PBEsol0 gives CsRb3I4 in Pm-3m (remark: doubtful: it includes the strain energy of another functional's geometry) an enthalpy of mixing ΔH_mix from the Fm-3m end members RbI and CsI of 7.606 meV per atom.